First-principles data

1. Zr6NiGa2 (space group P-62m), (0001) surface: r²SCAN γ_surf 1.81 J m⁻²
2. ordered AgTe0.5S1.5 (111) surface (space group Cc): r2SCAN+rVV10 γ_surf 0.46 J m⁻²
3. Pt2Cd (space group Fd-3m), (331) surface: r2SCAN+rVV10 γ_surf 1.54 J m⁻²
4. Li2Mg3 (0001) surface (space group R-3m): r²SCAN γ_surf 0.64 J m⁻²
5. kesterite Ag2ZnGeS4 (121) surface (space group I-4): r2SCAN+rVV10 γ_surf 0.63 J m⁻²
6. Ba2LaAg5S6 (space group C2/m), (10-1) surface: r2SCAN+rVV10 γ_surf 0.66 J m⁻²
7. CoPd3Si8 (111) surface (space group Pm-3m), non-spin-polarized: r²SCAN γ_surf 0.97 J m⁻²
8. Ti3CuO (131) surface (space group Cmcm): GGA-PBEsol γ_surf 2.14 J m⁻²
9. Sc4Ti3SnO14 (10-11) surface (space group R-3m): r²SCAN (remark: perhaps lowered by a distortion) γ_surf 1.29 J m⁻²
10. Y4GeSe3 (100) surface (space group I4/mmm): GGA-PBEsol γ_surf 0.68 J m⁻²
11. Li8Ag5 (space group I-43m), (110) surface: r²SCAN γ_surf 0.68 J m⁻²
12. ullmannite-type PdSbS (100) surface: RPBE γ_surf 0.27 J m⁻²
13. ordered Sr0.25Ca0.75NiS2O8 (10-1) surface (space group C2): GGA-PBEsol γ_surf 0.56 J m⁻²
14. VCrC (space group P21212), (111) surface: r²SCAN γ_surf 2.64 J m⁻²
15. Nb3Au (111) surface (space group Pm-3n): r2SCAN+rVV10 γ_surf 2.58 J m⁻²
16. Cs2AgSbCl6 double perovskite (110) surface: r2SCAN+rVV10 γ_surf 0.30 J m⁻²
17. MgFeTi(PO4)3 (10-14) surface (space group R3c): r2SCAN+U γ_surf 0.69 J m⁻²
18. Bi2Te3 (space group C2/m), (20-1) surface: r2SCAN+rVV10 γ_surf 0.14 J m⁻²
19. BaTaO2N (201) surface (space group P4/mmm): r²SCAN γ_surf 1.01 J m⁻²
20. ordered Cd0.25Zn0.75Se (331) surface (space group P-43m): r2SCAN+rVV10 γ_surf 0.66 J m⁻²
21. Sc2Mn3RhSi4 (space group P-4m2), (105) surface: r²SCAN γ_surf 1.76 J m⁻²
22. ZrW2 (space group Fd-3m), (331) surface: r²SCAN γ_surf 3.26 J m⁻²
23. LaScCu4 (11-24) surface (space group P6/mmm): r²SCAN γ_surf 1.28 J m⁻²
24. Sc4Ga2O (space group I4/mmm), (001) surface: r2SCAN+rVV10 γ_surf 1.12 J m⁻²
25. Cu2MgSiTe3Se (space group Cm), (010) surface: r2SCAN+rVV10 γ_surf 0.66 J m⁻²
26. BaAg2Te2 (space group Pnma), (012) surface: r²SCAN γ_surf 0.43 J m⁻²
27. Hf4Zn2O (001) surface (space group C2/m): r²SCAN γ_surf 1.93 J m⁻²
28. Bi7Ta3O18 (space group C2/m), (20-1) surface: r²SCAN γ_surf 0.65 J m⁻²
29. Ca3Pd2Ga9 (012) surface (space group Immm): r²SCAN γ_surf 0.99 J m⁻²
30. NbSb7F40 (1-10) surface (space group P-1): r2SCAN+rVV10 γ_surf 0.15 J m⁻²
31. Hg2Ir2O7 (110) surface (space group Fd-3m): r2SCAN+rVV10 γ_surf 1.62 J m⁻²
32. Cs2Mg3SnP4 (31-1) surface (space group Cm): r2SCAN+rVV10 γ_surf 0.50 J m⁻²